[r2SCAN+rVV10] Cl2Te3 in P21/c, No. 14: net magnetic moment μ = 0.00 Bohr magnetons per atom
[r2SCAN+rVV10] BaP2Rh2 in I4/mmm, No. 139: net magnetic moment μ = 0.00 Bohr magnetons per atom
[r2SCANh] BeCl4Li2 in I-42m, No. 121: net magnetic moment μ = 0.00 Bohr magnetons per atom
[r2SCAN] AlLu2Os3 in P63/mmc, No. 194: net magnetic moment μ = 0.19 Bohr magnetons per atom
[r2SCAN+rVV10] F2H2Na2O10S3 in P21212, No. 18: net magnetic moment μ = 0.00 Bohr magnetons per atom
[r2SCAN] BaCuLaO5Tl in P21, No. 4: net magnetic moment μ = 0.00 Bohr magnetons per atom
[r2SCAN+U] Fe2Li2Ni3O7 in Cm, No. 8: net magnetic moment μ = 0.00 Bohr magnetons per atom
[PBE] C3Mo2Re2 in P63/mmc, No. 194: net magnetic moment μ = 0.00 Bohr magnetons per atom
[r2SCAN+rVV10] Cl5KPb in R32, No. 155: net magnetic moment μ = 0.00 Bohr magnetons per atom
[r2SCAN] NaLuHf2O6 in R3: net magnetic moment μ = 0.00 Bohr magnetons per atom
[r2SCAN+rVV10] BrCl6ITh2 in C2, No. 5: net magnetic moment μ = 0.00 Bohr magnetons per atom
[r2SCAN] Be2N3Nb in Cc, No. 9: net magnetic moment μ = 0.00 Bohr magnetons per atom
[r2SCAN] B3Ba2F5O4 in P21, No. 4: net magnetic moment μ = 0.00 Bohr magnetons per atom
[r2SCAN] Si8Y3Zr7 in P-62m, No. 189: net magnetic moment μ = 0.00 Bohr magnetons per atom
[r2SCAN+rVV10] Si2Te9Y4 in C2/m, No. 12: net magnetic moment μ = 0.00 Bohr magnetons per atom
[PBE] BiFO in R-3m, No. 166: net magnetic moment μ = 0.00 Bohr magnetons per atom
[PBE] C4HfSi3 in P3m1, No. 156: net magnetic moment μ = 0.00 Bohr magnetons per atom
[r2SCAN] La2NiO6Sc in P21/c, No. 14 (remark: the magnetic order is undecided): net magnetic moment μ = 0.00 Bohr magnetons per atom
[r2SCAN0] hexagonal KLiO4S: net magnetic moment μ = 0.00 Bohr magnetons per atom
[r2SCAN+rVV10] Sr2CrNbO6 in Fm-3m: net magnetic moment μ = 0.00 Bohr magnetons per atom
[r2SCAN+U] V2SiO4 in Fd-3m: net magnetic moment μ = 0.00 Bohr magnetons per atom
[r2SCAN+rVV10] BaHgSe4Tl2 in I222, No. 23: net magnetic moment μ = 0.00 Bohr magnetons per atom
[r2SCAN] Bi2Cs3Cu in C2/m, No. 12: net magnetic moment μ = 0.00 Bohr magnetons per atom
[r2SCAN] FeRhIr in I4mm: net magnetic moment μ = 0.00 Bohr magnetons per atom